Calculated properties

Formula	Symmetry	Case	Method	Remark	Result
β-Si3N4(0001) with 6.0 NH2 and 6.0 NH per nm²	-	band of the wag of NH2 bonded to Hf and Si (mixed with the rock of NH2 bonded to Si; twist of NH2 bonded to Hf and Si; the higher in wavenumber of 2 such; one mode per cell) at the reacting site after the step N-HfCl(NH2)2* + NH3 → N-Hf(NH2)3* + HCl (earlier: HfCl4 binds at N-H and loses Cl as HCl, then NH3 replaces the grafted group's Cl with NH2, releasing HCl (twice)), 1.5 nm² cell	r2SCAN+rVV10	the product may have lower forms	share of the named motion in the band 44 %
InP	-	cadmium substitutional on indium, charge -1, atom: In with 4 P at 2.53 to 2.57 Å, 4.2 Å from the defect	DFT-r2SCAN	-	Bader charge of In (ground state) 0.82 e; change in the Bader charge of In (from the perfect crystal) 0.00 e
formation of cyclo[CH$_{2}$CH$_{2}$CH$_{2}$CH$_{2}$CH]* and H* from cyclo[CH$_{2}$CH$_{2}$CH$_{2}$CH$_{2}$CH$_{2}$]* on the CoSi$_{2}$(110) facet with Co/Si termination	-	-	rev-vdW-DF2	not checked against measurements	reaction energy (each species adsorbed separately) 0.09 eV
polar Pca2₁ phase of HfO$_{2}$ with 6.25 cat.% Ca and 12.5 cat.% Ta	-	stress-free, one Hf$_{26}$Ta$_{4}$Ca$_{2}$O$_{64}$ SQS, monodomain, 1 = long axis, 3 = polarization direction with fluorite as the nonpolar reference	DFT-PBEsol	not checked against measurements	piezoelectric constant d33 -1.7 pm/V; piezoelectric constant d31 -3.1 pm/V; piezoelectric constant d32 -1.8 pm/V; piezoelectric constant d15 -1.2 pm/V; piezoelectric constant d24 13.3 pm/V; piezoelectric constant d33,f of a clamped film (along c) -3.33 pm/V
β-Ga2O3	C2/m	S on O's site, on the O site with 3 Ga neighbours at a mean 1.91 Å, net spin 1 μB at charge +1 and 0 μB at charge 0	HISS	one charge is never the lowest (negative U); the host also self-traps holes; such values missed their lab check	vertical emission energy if radiative (hole capture at charge 0) 0.56 eV; vertical photoionization energy (hole release from charge +1) 2.76 eV
GaN	-	aluminum substitutional on gallium paired with a lithium substitutional on gallium, charge -1, spin 1/2, about C1 symmetry, nucleus: Ga with 4 N at 1.93 to 1.96 Å, 1.94 Å from the atom with the most spin, the lower in isotropic coupling's size of 2 such	PBEsol on HSE06 geometries	the isotropic part lacks core polarization	isotropic ⁶⁹Ga hyperfine coupling a -67.9 MHz; axial ⁶⁹Ga hyperfine coupling b (A∥ = a + 2b) 1.62 MHz
ordered Hf$_{0.5}$Zr$_{0.5}$O$_{2}$	Pc, no. 7	cobalt substitutional on hafnium, polar orthorhombic phase, Hf and Zr in alternate (001) planes, charge -3, spin 1, about C1 symmetry, nucleus: Zr with 7 O at 1.97 to 2.29 Å, 3.15 Å from the atom with the most spin	PBEsol on HSE06 geometries	-	net spin on the atom (in its Voronoi cell) -0.041 electrons
amorphous Ga$_{2}$O$_{3}$ with one added In atom	-	cell average, taking the minimum-energy configuration from each cell	r2SCAN+rVV10 on r2SCAN geometries	not checked against measurements; a learned potential made the glass; charge or spin leaves the guest in some cells; a charge between them is left out, as it didn't stay on the guest	transition level above valence band (+3/+1) 1.86 eV
SiMe3(NMe2) adsorbed on bare Ru(10-10)	-	coverage 1.09 per nm², intact	rev-vdW-DF2	the same calculation in r2SCAN+rVV10 missed its lab check; at best metastable, as a reacted form is lower in r2SCAN+rVV10	adsorption energy (negative if bound) -1.61 eV
polar orthorhombic (Pca21) ZrO2 with Ga on 3.12% of the cation sites and V on 3.12% of the cation sites	-	stress-free, one quasi-random Zr30GaVO64 cell, single domain, axis 1 the long one and 3 along the polarization as counted from fluorite	DFT-PBEsol	not checked against measurements	piezoelectric constant e33 -1.75 C/m²; piezoelectric constant e31 -2.39 C/m²; piezoelectric constant e32 -2.11 C/m²; piezoelectric constant e15 -0.42 C/m²; piezoelectric constant e24 0.87 C/m²
reaction Al(iPr-amd)(C2H5)2* → Al(C2H5)2* + iPr-amd* on Al/Cu-terminated θ-CuAl2(101)	-	iPr-amd: N,N'-diisopropylacetamidinate	optB88-vdW//rev-vdW-DF2	this method puts whole depositions too far uphill	reaction energy (each species adsorbed separately) 0.04 eV
amorphous multicomponent oxide with In, Ga and Zn cations in a mole ratio of 1:1:4	-	Zn atom (bonded to 3 O; to 4 O without the defect; 1.76 Å from the defect) at an O vacancy holding one H (charge -1; as H on metal; the missing O was bonded to 1 In and 2 Zn; nearest metals Zn at 1.6 Å, Zn at 1.8 Å, In at 1.8 Å, Zn at 2.8 Å and In at 2.9 Å)	DFT-r2SCAN	such values missed their lab check; a learned potential made the glass; metals trap two of the electrons, and in HSE06 such forms are almost never as stable as charge +1	quadrupole coupling C_Q of ⁶⁷Zn 17.7 MHz; field-gradient asymmetry η 0.31
amorphous InGaZnO$_{4}$ with one added Ni atom	-	charge +2 e, most stable site in each amorphous cell, cell-averaged	DFT-r2SCAN	this method missed its lab check; a learned potential made the glass	distance from Ni to its nearest atom 1.99 Å
amorphous W$_{39}$Si$_{23}$N$_{38}$ with one W atom replaced by Ag	-	averaged over sites	DFT-r2SCAN	a learned potential made the glass	Bader charge of Ag 0.01 e; Bader volume of Ag 16.5 Å³; magnetic moment of Ag 0 μB; distance from Ag to its nearest atom 2.26 Å
thermal atomic layer deposition of Mo on Mo(111) from Mo(CO)₆ and N₂H₄, with Mo(CO)₆ dosed first	-	doses: 10 Pa for 2 s then 100 Pa for 10 s, with 5 s purges	a mean-field microkinetic model on r2SCAN+rVV10//rev-vdW-DF2 (worse than guessing on published processes)	this model missed its lab check; the model has no sink for the precursor's carbon, so any that stays limits growth; saturation is unsure, as dense layers rebuild the surface; unlimited, CVD-like growth from an endless supply of gas, with solid C favoured; the precursor alone deposits more if its residues can form a compound	net Mo growth per cycle (300 °C) 3800 atoms/nm²; net Mo growth per cycle (400 °C) 7100 atoms/nm²
AuAl$_{2}$	Fm-3m, no. 225	Ni solute, chemical-potential range limited by precipitation of the pure elements or by vacancies forming spontaneously, without other compounds as competing phases	DFT-r2SCAN	this method missed its lab check; this route is in doubt	equilibrium activation energy of diffusion by Al vacancies, from its most stable site (Au-rich) 2.51 eV; equilibrium activation energy of diffusion by Al vacancies, from its most stable site (Al-rich) 5.42 eV
oxygen vacancy near the a-HfO$_{2}$/a-SiO$_{2}$ interface (model 2)	-	1.2 Å into the amorphous SiO2 from interface 1, total charge 0, reaction: Si-Si + HF → Si-F + H-Si	RPBE	one path at one site in one model; an end point may not be fully relaxed; may include a change elsewhere in the stack; the products have a lower arrangement; not checked against measurements	energy of the final state relative to the neutral site alone and HF in the gas 0.12 eV
bare silicon (100) with p(2×2) dimer buckling	-	one impact of a neutral 25 eV C atom, θ$_{i}$ = 0° from the normal, aim point 0.1 Å off the topmost Si, impact parameter b = 0.10 Å (top Si) and 1.82 Å (Si, 1.4 Å deep), T$_{slab}$ = 0 K	r2SCAN molecular dynamics	one trajectory, not a mean	greatest depth of the C (below the host's highest atom, negative above it) -0.99 Å; closest approach of the projectile to any Si atom 1.09 Å; greatest recoil energy of any of the slab's Si atoms 21.44 eV
NH$_{3}$-promoted aqueous-phase hydrolysis of the Ge-Si linkage in the Ge(SiH$_{3}$)$_{3}$-SiH$_{3}$ cluster representing SiGe	-	3 additional explicit water molecules, 1 M etchant, direct pathway without adduct formation	ωB97M-V/SMD//B3LYP-D4	this method missed its lab check	electronic energy of the reactant complex relative to the separated reactants -25.7 kJ/mol; electronic energy of the first transition state relative to the separated reactants (Ge-O forms and Ge-Si breaks) 125.8 kJ/mol; electronic energy of the intermediate relative to the separated reactants (with the bond broken and a new group on the center) 102.1 kJ/mol; electronic energy of the second transition state relative to the separated reactants (H transfer) 121.7 kJ/mol; electronic energy of the product complex relative to the separated reactants 0.7 kJ/mol
Si_Hf substitutional defect in the TaC(001)/m-HfO$_{2}$(001)/TaC(001) heterostructure	-	3.2 Å from the electrode's outer plane at interface 1, in the monoclinic HfO2, at a site bonded to 1 C + 5 O, 7.5×10¹³ per cm²	DFT-HSE06	one site in one model; the defect moves or rebonds away from this site; includes another atom's leaving its site; includes a wider rearrangement of the stack; another form of the defect shifts it differently; only its sign was checked against measurements	shift of the electron barrier (positive if the effective work function rises) 0.74 eV
reaction Co(tmeda)* → Co(CH3N(CH2)CH2CH2N(CH3)CH3)* + H* on Al/Co-terminated CoAl(110) precovered with 5.5 AlCl per nm²	-	0.91 nm² cell, tmeda: tetramethylethylenediamine	rev-vdW-DF2	-	C-H distance in the transition state (breaking bond) 1.55 Å; magnitude of the transition state's imaginary frequency (rigid slab) 948 cm-1; net Bader charge on the adsorbate in the transition state -0.91 e; zero-point correction to the forward barrier -0.13 eV
AlN	-	technetium substitutional on aluminum, -2 charge state, spin-2, near-Cs symmetry	r2SCAN on HSE06 geometries	-	net spin on all the Al atoms 0.39 electrons; net spin on all the N atoms 0.75 electrons; net spin on all the Tc atoms 2.86 electrons
a free-standing (101) film of 6 cation layers cut from anatase (I41/amd) TiO2	-	2×1 cell, bare, doped with 2 Lu for Ti and 1 O vacancy per 39 Å² cell, dopants in the second cation layer	r2SCAN on r2SCAN+rVV10 geometries	the same calculation in r2SCAN+rVV10 missed its lab check	segregation energy from the film's middle (negative if favorable) 0.012 eV per Lu
amorphous oxide of In and Zn in the atomic ratio 5:1	-	O atom (bonded to 4 In; to 3 In without the defect; 2.83 Å from the defect) at an O vacancy with one H 2.8 Å away (charge -1; as H on metal; the missing O was bonded to 3 In; the metals nearest to the vacant site are In at 1.5 Å, In at 1.9 Å, In at 2.3 Å, In at 2.8 Å and In at 3.4 Å)	DFT-r2SCAN	such values missed their lab check; a learned potential made the glass; metals trap two of the electrons, and in HSE06 such forms are almost never as stable as charge +1	quadrupole coupling C_Q of ¹⁷O -2.19 MHz; field-gradient asymmetry η 0.16